Si vacancy on Pt-terminated I4/mmm Pt2Si(101), most stable termination, unreconstructed by RPBE + transition-state theory with r2SCAN vibrations (remark: the same calculation in r2SCAN missed its lab check on pure metals' adatoms; a lower path may exist; this ideal face wouldn't be stable in equilibrium) -> log10 D of the defect itself, not weighted by its concentration, in cm²/s at 300 °C along [010] -17.7, log10 of the surface diffusion coefficient for mass transport times layer thickness, δD_s in cm³/s, at 100 °C along [010] for the stoichiometric crystal -54.4, log10 of the surface diffusion coefficient for mass transport times layer thickness, δD_s in cm³/s, at 300 °C along [010] for the stoichiometric crystal -38.0, log10 of the surface diffusion coefficient for mass transport times layer thickness, δD_s in cm³/s, at 400 °C along [010] for the stoichiometric crystal -33.4
CaPtSi (Pnma), r2SCAN structure, axes b < a < c by HSE -> G/A (ballistic) across (001) 0.428 ×10¹⁵ S/m², G/A (ballistic) across (100) 0.370 ×10¹⁵ S/m², G/A (ballistic) across (010) 0.537 ×10¹⁵ S/m², G/A (ballistic) across (110) 0.498 ×10¹⁵ S/m², G/A (ballistic) across (101) 0.432 ×10¹⁵ S/m², G/A (ballistic) across (011) 0.534 ×10¹⁵ S/m²
outward diffusion of C at the Si-terminated PtSi(011) surface, axes b < a < c, 1.3 C atoms/nm², from its most stable site up to 2.37 Å deep to that on the surface by RPBE + harmonic transition-state theory on rescaled rev-vdW-DF2 geometries and vibrations (remark: not checked against measurements; a host atom moved far off its site; the saddle leads to a state with a displaced host atom) -> log10 of the rate coefficient in 1/s at 200 °C 7.4, log10 of the rate coefficient in 1/s at 300 °C 8.4, log10 of the rate coefficient in 1/s at 400 °C 9.1
t-phase Hf0.5Zr0.5O2 (P42/nmc) with 6.25% Ba (cation-site basis) and 3.12% compensating O vacancies (O-site basis), in-plane cell vectors of the polar phase's (111) plane scaled by +2% biaxial strain, own orientation of lowest energy, one special quasi-random Hf15Zr15Ba2O62 cell by r²SCAN (remark: not checked against measurements; the tetragonal cell is distorted, and is tetragonal only on average) -> average high-frequency dielectric constant ε_∞ 4.76
freestanding (001)-oriented HfO2 thin film 6 cation layers thick, cut from the ferroelectric orthorhombic Pca2_1 phase, c as the polar axis, biaxial strain of -1.5%, OH⁻/H⁺ adsorbed on the positive/negative polar surfaces, 1 each per 25 Å² by one-shot HSE06 on r2SCAN+rVV10 orbitals and geometries (remark: not checked against measurements; sensitive to the arrangement of H; the k-mesh can miss a band edge) -> electron affinity E_vac − E_C (bulk E_C, surface with positive bound polarization charge) 1.38 eV, χ (bulk CBM, P⁻ surface) 1.71 eV
low-density a-InGaZnO4 model with ρ = 5.53 g·cm⁻³, O atom (neighbours Ga at 1.83 Å (which has 4 O), In at 2.13 Å (5 O), In at 2.13 Å (5 O)), no defects, quench #4, broadening = 1 eV, energy calibrated to expt. ZnO peak by r2SCAN with a full core hole (remark: such values missed their lab check; a learned potential made the glass) -> O K-edge XANES onset energy at σ = 0.25 Mb 531.71 eV, spectral centroid E_c of the oxygen K-edge absorption in the range 528 to 548 eV 538.53 eV, O K-edge XAS peak position (1st of 3 peaks) 533.1 eV, O K-edge photoabsorption peak location (no. 2 of 3) 538.2 eV, hν at O K-edge XAS peak 3 of 3 545.2 eV
non-crystalline Al2O3 with 7.2 surface OH groups per square nanometer, reaction PCl3 → PCl2* + Cl*, lateral cell area 1.11 nm², under 10 Pa of gas by transition-state theory on ωB97M-V//r2SCAN+rVV10 (remark: r2SCAN+rVV10 missed its lab check on sticking probabilities; a lower path may exist; includes a surface proton's move; one patch of a glass that a learned potential made; other bonds change too; the product can fall back, so it assumes a further step that takes 1 s; the slab has a lower form; with estimated vibrations) -> log10 of net reaction events per site per second at 150 °C, disregarding competing reactions -7.7, log10 of net reaction events per site per second at 250 °C, disregarding competing reactions -6.4, log10 of net reaction events per site per second at 350 °C, disregarding competing reactions -5.6, log10 of net reaction events per site per second at 450 °C, disregarding competing reactions -5.7
CoOCp adsorbed on Co(0001) by rev-vdW-DF2 -> q_ads (Bader) -0.57 e, ΔΦ upon adsorption (1 adsorbate per 0.85 nm²) -1.00 eV, largest harmonic frequency of the adsorbed species 3148 cm^-1